Simulation summary

Task: estimate the BLYP result for Zr3ScSb2 (P-4m2).
Answer: computed band gap 0.00 eV

Q: What does DFT-HSE06 give for manganese tungstate (MnWO4) (P-1) (remark: not the ground state)?
A: The computed band gap is 3.07 eV.

Task: estimate the r²SCAN+D3(BJ) result for SbPS (P1).
Answer: computed band gap 1.19 eV

Task: estimate the DFT-HSE06 result for silver aluminum sulfide (AgAlS2) (P-4m2) (at 1.5 GPa).
Answer: computed band gap 2.76 eV
As measured, AgAlS2 (chalcopyrite, I-42d) at ambient pressure has a band gap of 3.13 eV.

Q: What does SOGGA11 give for Ba2SrRuO6 (barium strontium ruthenium oxide) (I4/m) (-0.5% biaxial strain in the (001) plane) (remark: not the ground state)?
A: The computed band gap is 0.00 eV.

Task: estimate the DFT-HSE06 result for Ba2HgSOBr2 (Cm).
Answer: computed band gap 3.89 eV

Q: What does HISS+SOC give for ordered Hf0.5Ti0.5Te2 (P2/m) (at 6 GPa)?
A: The computed band gap is 0.00 eV.

Task: estimate the DFT-HSE06 result for Hg4O2TeS (Cm).
Answer: computed band gap 0.00 eV

Task: estimate the DFT-HSE06 result for Na2LaBiTe3S (Pm).
Answer: computed band gap 2.05 eV

Task: estimate the DFT-r2SCAN result for ZrV3B8 (zirconium vanadium boride) (P6/mmm).
Answer: computed band gap 0.00 eV

Task: estimate the rSCAN result for BaNi2Si2 (barium nickel silicide) (C2/m).
Answer: computed band gap 0.00 eV

Task: estimate the DD-r²SCANH result for SrHOBr (P63mc) (on the lattice of SrHOCl).
Answer: computed band gap 7.89 eV

Q: What does B3LYP give for NaMnSb (P4/nmm)?
A: The computed band gap is 2.19 eV.

Q: What does rVV10 give for NbVN2 (niobium vanadium nitride) (P3m1) (on the lattice of NbAlN2)?
A: The computed band gap is 0.00 eV.

Q: What does r²SCANh give for Mg2CdO3 (P42/mmc) (on the lattice of Mg2ZnO3)?
A: The computed band gap is 2.53 eV.

Task: estimate the vdW-DF-cx result for In3Al2N2P3 (R3m).
Answer: computed band gap 0.00 eV

Task: estimate the HISS result for Zr2N2Se (P63/mmc) (at 8 GPa).
Answer: computed band gap 1.56 eV

Task: estimate the GW (G₀W₀@r²SCAN) result for ordered GeS0.5Se1.5 (Cm) (-3.6% biaxial strain in the (001) plane, other dimensions held).
Answer: computed band gap 2.39 eV

Q: What does PBEsol+DMFT give for MgMnTeO6 (P312) (remark: not the ground state)?
A: The computed band gap is 2.57 eV.

Q: What does DFT (LDA) give for the W-Mo-Rh-Cu compound WMoRhCu (Pmmm)?
A: The computed band gap is 0.00 eV.

Q: What does rev-vdW-DF2 give for Ag3TaS3Te (R3m)?
A: The computed band gap is 1.57 eV.

Q: What does r²SCAN+D3(BJ) give for WMo2S5Te (P3m1) (remark: doubtful: the gap is so narrow that the bands may be crossed or inverted)?
A: The computed band gap is 0.03 eV.

Task: estimate the DFT-HSE06 result for ordered PbSe0.2Te0.8 (C2/m) (+3% biaxial strain in the (010) plane).
Answer: computed band gap 0.90 eV

Q: What does SCAN give for ordered VW0.5Mo0.5 (Fm-3m) (on the lattice of Ta2WMo)?
A: The computed band gap is 0.00 eV.

Task: estimate the DFT-r2SCAN result for Rb2GeF2Cl4 (I4/mmm).
Answer: computed band gap 3.62 eV

Q: What does HSE06+D3(BJ) give for ordered TiS1.25Te0.75 (P3m1) (-1.2% uniaxial strain along [11-20])?
A: The computed band gap is 0.00 eV.

Q: What does DFT-HSE06 give for ZnCuTeF (P4/nmm)?
A: The computed band gap is 0.00 eV.

Q: What does GW (G₀W₀@r²SCAN) give for Cs3TlF4 (cesium thallium fluoride) (R3m) (-1% biaxial strain in the (0001) plane)?
A: The computed band gap is 6.67 eV.

Task: estimate the optB86b-vdW result for Li2GaBO4 (I-4).
Answer: computed band gap 4.56 eV

Q: What does r²SCAN+rVV10 give for Co2AlSi2 (cobalt aluminum silicide) (P-3m1) (+1% biaxial strain in the (0001) plane)?
A: The computed band gap is 0.00 eV.

Q: What does SG4 give for Sr3Ca3GeO8 (C2/m)?
A: The computed band gap is 2.01 eV.

Task: estimate the DD-RSH-CAM result for GaSCl (P21/m) (on the lattice of AlSCl).
Answer: computed band gap 5.43 eV